Calculated properties

| Crystal | Symmetry | System | Functional | Remark | Result |
|---|---|---|---|---|---|
| NbIr<sub>2</sub>Ru | Cmcm | same cell size and shape as NbIr<sub>2</sub>Co | DFT-PBEsol | - | density of states within about 0.2 eV of the Fermi level 0.646 states/eV per atom |
| In3Se2S2 | C2/m | - | DFT-PBEsol | - | density of states within about 0.2 eV of the Fermi level 0.175 states/eV per atom |
| ZrIr<sub>2</sub>Co | P4/mmm | -2.4% (100) biaxial strain | HISS+SOC | - | density of states within about 0.2 eV of the Fermi level 0.490 states/eV per atom; mean Fermi velocity 5.219 10⁵ m/s; energy relative to the unstrained cell 22.00 meV/atom; mean in-plane stress, positive in tension -10.22 GPa |
| ZrIrAl | P-62m | - | hybrid DFT (HSE06) | - | density of states within about 0.2 eV of the Fermi level 0.444 states/eV per atom |
| La<sub>4</sub>Zn<sub>2</sub>Mg | R-3m | - | SG4 | - | density of states within about 0.2 eV of the Fermi level 1.160 states/eV per atom |
| Fe<sub>2</sub>CoAlC | P4/mmm | - | hybrid DFT (HSE06) | - | density of states within about 0.2 eV of the Fermi level 0.207 states/eV per atom; spin polarisation near the Fermi level -56.68 %; largest spin moment on one atom 2.391 μB |
| Sc<sub>2</sub>AuAl<sub>4</sub>Ge<sub>2</sub> | I4/mmm | - | DFT (r2SCAN) | - | density of states within about 0.2 eV of the Fermi level 0.358 states/eV per atom |
| Pd<sub>6</sub>CdSb | P4/mmm | - | DFT-PBEsol | - | density of states within about 0.2 eV of the Fermi level 0.677 states/eV per atom |
| Ca<sub>3</sub>RhCu | P2<sub>1</sub>/m | - | DFT-PBEsol | - | density of states within about 0.2 eV of the Fermi level 0.388 states/eV per atom |
| CoPtPd2 | I-4m2 | - | DFT-PBEsol | - | density of states within about 0.2 eV of the Fermi level 1.155 states/eV per atom; mean Fermi velocity 3.064 10⁵ m/s; spin polarisation near the Fermi level -43.89 %; largest spin moment on one atom 2.047 μB |
| Ir2C | Pnnm | - | v2-sregTM | - | density of states within about 0.2 eV of the Fermi level 0.497 states/eV per atom |
| Cd<sub>4</sub>SSe<sub>2</sub>Te | P4/mmm | under an applied pressure of 3 GPa | DFT (LDA) | - | density of states within about 0.2 eV of the Fermi level 0.247 states/eV per atom |
| KCaTi<sub>2</sub>O<sub>6</sub> | P4/mmm | - | GAM | - | density of states within about 0.2 eV of the Fermi level 0.484 states/eV per atom |
| ZrSnS<sub>2</sub>Se<sub>2</sub> | - | free-standing 2D crystal | DFT-PBEsol | - | density of states within about 0.2 eV of the Fermi level 0.159 states/eV per atom |
| Ba<sub>2</sub>CaNAs | P4/mmm | same cell size and shape as Sr<sub>2</sub>CaNAs | MS2 | - | density of states within about 0.2 eV of the Fermi level 0.189 states/eV per atom |
| vanadium monoselenide | P6<sub>3</sub>/mmc | -2.4% (10-10) biaxial strain | v2-sregTM | not the ground state | density of states within about 0.2 eV of the Fermi level 0.456 states/eV per atom; mean Fermi velocity 3.360 10⁵ m/s; spin polarisation near the Fermi level 16.79 %; largest spin moment on one atom 2.329 μB |
| AgAl | P6/mmm | on the lattice of AgIn | DFT (r2SCAN) | doubtful | density of states within about 0.2 eV of the Fermi level 0.366 states/eV per atom |
| IrNi6Au | P4/mmm | on the lattice of IrNi6Cu | DFT (r2SCAN) | - | density of states within about 0.2 eV of the Fermi level 1.084 states/eV per atom; spin polarisation near the Fermi level -60.49 %; largest spin moment on one atom 0.846 μB |
| YCo<sub>2</sub>Si<sub>2</sub> | I4/mmm | under an applied pressure of 20 GPa | AM05 | - | density of states within about 0.2 eV of the Fermi level 0.495 states/eV per atom |
| Cd7Sn2 | P-31m | - | DFT (LDA) | - | density of states within about 0.2 eV of the Fermi level 0.326 states/eV per atom |
| SnCd<sub>3</sub>Se<sub>4</sub> | I4/mmm | -2% (001) biaxial strain | DFT (r2SCAN) | - | density of states within about 0.2 eV of the Fermi level 0.141 states/eV per atom; energy relative to the unstrained cell 8.632 meV/atom; mean in-plane stress, positive in tension -2.805 GPa |
| Cr<sub>3</sub>Au | Pm-3n | - | AM05 | - | density of states within about 0.2 eV of the Fermi level 1.131 states/eV per atom |
| Y<sub>3</sub>NiZn<sub>2</sub>Al<sub>3</sub> | P-62m | - | vdW-DF3-opt1 | - | density of states within about 0.2 eV of the Fermi level 0.704 states/eV per atom |
| Sc<sub>4</sub>Ag<sub>2</sub>AuAl | R-3m | - | DFT (LDA) | - | density of states within about 0.2 eV of the Fermi level 0.847 states/eV per atom |